DFT results

anatase-type zirconium dioxide by r²SCANh → high-frequency dielectric constant 3.90, lowest zone-center optical phonon frequency 139 1/cm, maximum phonon frequency ω_max at Γ (with NAC) 803 1/cm [experimental value: ZrO2 (phase not stated): electronic permittivity = 4.84]
Re3CsO6F10 (space group P-1, triclinic) by an independent-particle absorption spectrum (r²SCAN, shifted to HSE06's gap) → calculated offset of the absorption edge above E_g 0.29 eV, Δn at 589 nm 0.196, refractive index at 589 nm 1.74
wurtz-stannite CdLi2GeO4 by r²SCAN+rVV10 → bulk modulus B_0 86 GPa
Rh3Al2B2 (space group Cmmm) by Meep, on r²SCAN → WGP extinction ratio at 365 nm 19.2 dB, 365 nm transmittance as a wire-grid polarizer 67 %
InTeBr (space group P2_1/c, monoclinic) by r²SCAN+rVV10 → E_f -0.7 eV/atom
CdAg2SiO4 (space group I-4, tetragonal) by HSE06 → HSE06 birefringence at 248 nm 0.049, 248 nm refractive index calculated with the HSE06 hybrid functional 2.17
SnIn2ZnO6 (space group R3, rhombohedral) by r2SCAN → E_f -1.8 eV/atom
YCa5O6 (space group C2/m, monoclinic) by r2SCAN → V/N 14 Å³/atom